calcium diazide [C2/m] was studied in r²SCAN, where its net magnetic moment μ equals 0.00 μB/atom. RbNa2BN2 [Immm] was studied in r²SCAN, where its net magnetic moment μ equals 0.00 μB/atom. Within r²SCAN, cesium zinc antimonide (CsZnSb) [P63/mmc] is found to have a net magnetic moment μ of 0.00 μB/atom. Nd2TiO2Se3 [C2221] was studied in r²SCAN (remark: 4f moments left out), where its net magnetic moment μ equals 0.00 μB/atom.